Computed values

F diffusion along the Σ9 (114)[1$\bar{1}$0] STGB in fcc Rh / RPBE (remark: the same calculation in r2SCAN missed its lab check) / substitutional fluorine energy relative to the most stable fluorine state there 0.00 eV / relative energy of the substitutional F–vacancy pair on Rh sites, referenced to the most stable F state there 0.25 eV / relative energy of interstitial F, referenced to the most stable F state there 0.46 eV